{"compound": "orthorhombic intermetallic V5Ir (1 0 0) surface", "space_group": "Cmmm", "system": "film thickness 8.5 Å", "method": "HSE06", "electron work function [eV]": 4.93}